First-principles data

formula & symmetry & system & theory & remark & upper cutoff frequency for 50% of the cumulative phonon thermal conductivity [THz] & MFP at the 50% point of the phonon thermal conductivity accumulation function [nm] \\
\hline
indium(III) phosphide & - & Li incorporated on the In sublattice, charge state -2, free-carrier scattering neglected, defect concentration 1 × 10²⁰ cm⁻³, T = 300 K, RTA & HSE06 (partly with r2SCAN force constants) + T-matrix and Boltzmann transport & the same calculation in r2SCAN missed its lab check on dopants that give free carriers; the defect's scattering is probably a little low; the change in the bonds probably reaches beyond the atoms calculated & 1.1 & 520 \\
magnesia & - & Y incorporated on the Mg sublattice, charge state +1, free-carrier scattering neglected, defect concentration 1 × 10²⁰ cm⁻³, T = 300 K, RTA & r2SCAN + T-matrix and Boltzmann transport & this method missed its lab check on dopants that give free carriers; the defect's scattering is probably a little low & 6.1 & 28 \\
elemental silicon & - & Nb substitutional, charge state +1, off-center Nb, free-carrier scattering neglected, defect concentration 1×10²⁰ cm⁻³, 300 K, RTA & HSE06 (partly with r2SCAN force constants) + T-matrix and Boltzmann transport & the same calculation in r2SCAN missed its lab check on dopants that give free carriers; from a small supercell, whose images affect the defect strongly & 1.2 & 2600 \\
3C-SiC & F-43m & Zn on Si's site, charge -2, no free-carrier scattering, 1e20 defects/cm³, 300 K, relaxation-time approximation & PBEsol (partly with r2SCAN force constants) + T-matrix and Boltzmann transport & the same calculation in r2SCAN missed its lab check on dopants that give free carriers; the defect's scattering is probably a little low; may not be converged in the phonon mesh & 2.7 & 1000 \\
aluminium nitride & - & vanadium incorporated on the Al sublattice, charge state +2, free-carrier scattering neglected, defect concentration 1 × 10²⁰ cm⁻³, T = 300 K, RTA & PBEsol (partly with r2SCAN force constants) + T-matrix and Boltzmann transport & the same calculation in r2SCAN missed its lab check on dopants that give free carriers; the defect's scattering is probably a little low & 3.8 & 400 \\
tetragonal rutile stannic oxide & - & Al incorporated on the Sn sublattice, charge state -1, free-carrier scattering neglected, defect concentration 1 × 10²⁰ cm⁻³, T = 300 K, RTA & PBEsol (partly with r2SCAN force constants) + T-matrix and Boltzmann transport & the same calculation in r2SCAN missed its lab check on dopants that give free carriers; the defect's scattering is probably a little low & 2.7 & 66 \\
IGZO & No. 160 & B incorporated on the In sublattice, ordered model, charge state 0, off-center B after relaxation, akin to a vacancy–interstitial complex, defect density 1e20 cm^-3, relaxation time approximation at 300 K & PBEsol (partly with r2SCAN force constants) + T-matrix and Boltzmann transport & the same calculation in r2SCAN missed its lab check; the real, disordered material conducts heat much less well & 1.3 & 230 \\
wurtzite ZnO & P63mc & Ti on Zn's site, charge +2, no free-carrier scattering, 1e20 defects/cm³, 300 K, relaxation-time approximation & r2SCAN + T-matrix and Boltzmann transport & this method missed its lab check on dopants that give free carriers; the defect's scattering is probably a little low & 1.9 & 120 \\
β-trisilicon tetranitride & - & P incorporated on the Si sublattice, 1E20 defects/cm3 of charge -1, P shifted off its lattice site (interstitial-like, adjacent vacancy), no phonon scattering by carriers, single-mode RTA, 300 K & PBEsol (partly with r2SCAN force constants) + T-matrix and Boltzmann transport & the same calculation in r2SCAN missed its lab check on dopants that give free carriers; the defect's scattering is probably a little low; this method makes the pure crystal's conductivity far too high & 3.5 & 290 \\
gallium(III) antimonide & - & Ge incorporated on the Ga sublattice, charge state +1, free-carrier scattering neglected, defect concentration 1 × 10²⁰ cm⁻³, T = 300 K, RTA & PBEsol (partly with r2SCAN force constants) + T-matrix and Boltzmann transport & the same calculation in r2SCAN missed its lab check on dopants that give free carriers; the defect's scattering is probably a little low; the change in the bonds probably reaches beyond the atoms calculated; the host's gap nearly or wholly closes in this functional & 1.1 & 440 \\
boron nitride & No. 216 & P incorporated on the B sublattice, defect charge q = 0, n$_{def}$ = 1 × 10^20 cm^-3, T = 300 K, RTA solution & PBEsol (partly with r2SCAN force constants) + T-matrix and Boltzmann transport & the same calculation in r2SCAN missed its lab check; from a small supercell, whose images affect the defect strongly & 5.9 & 390 \\
zinc-blende GaAs & F-43m & interstitial Cu, charge +1, no free-carrier scattering, 1e20 defects/cm³, 300 K, relaxation-time approximation & r2SCAN + T-matrix and Boltzmann transport & this method missed its lab check on dopants that give free carriers; the defect's scattering is probably a little low; rough, as an atom is too loosely held to be harmonic & 1.6 & 170 \\